Q: What does r²SCAN give for KNb3O8 [Pmmn]?
A: The electron effective mass for density of states calculations is 2.6 m₀, the Nc at 300 K is 1e+20 per cm³, the energy difference between the first and second conduction bands is 0.01 eV, the effective mass (holes) is 6.8 m₀, the hole DOS effective mass is 9.0 m₀ and the effective density of states in the valence band at 300 K is 6.8e+20 per cm³.

Task: estimate the r²SCAN+rVV10 result for Li4Te8UY3 [R-3m].
Answer: hole effective mass mh* in the (001) plane 23 m₀ and hole eff. mass (c direction) 34 m₀

Q: What does r²SCAN give for CrPt2Si3 [Pmc2_1]?
A: The logarithmic volume derivative of the magnetic moment is 4.19 and the hydrostatic bulk modulus is 190 GPa.

Task: estimate the r²SCAN result for CdF9Rb3Zn2 [P-3m1].
Answer: electron effective mass 0.46 m₀

Task: estimate the r²SCAN result for HfIrZn2 [Pmmn].
Answer: density of states at the Fermi level with spin-orbit coupling 0.36 per eV per atom and E_coh (SOC) 4.39 eV/atom

Task: estimate the r²SCAN result for Ni2IrCu2Zn2 [C2/m].
Answer: absorption cross section per particle volume (C_abs/V) for a small sphere immersed in water, 400 to 700 nm 15 μm²/μm³ and absorption cross section per particle volume (C_abs/V) for a small sphere immersed in water, 700 to 1350 nm 3.7 μm²/μm³

Task: estimate the r²SCAN result for Nb2Ni3Zn [Fmmm].
Answer: plasma frequency 4.66 eV, RMS Fermi velocity 4.16 ×10⁵ m/s, figure of merit ρ0λ 10.1 ×10⁻¹⁶ Ω m², minimum plasma frequency 3.88 eV, maximum plasma frequency 5.90 eV and resistivity scaling figure of merit ρλ for the best axis 6.85 ×10⁻¹⁶ Ω m²

Q: What does r²SCAN+rVV10 give for RbHg2VBr8 [P-1]?
A: The electron effective mass for density of states calculations is 14 m₀, the Nc at 300 K is 1.3e+21 per cm³, the E(next same-spin CB) − E(lowest CB) is 0.77 eV, the effective mass (holes) is 6.1 m₀, the hole DOS effective mass is 4.3 m₀ and the effective density of states in the valence band at 300 K is 2.2e+20 per cm³.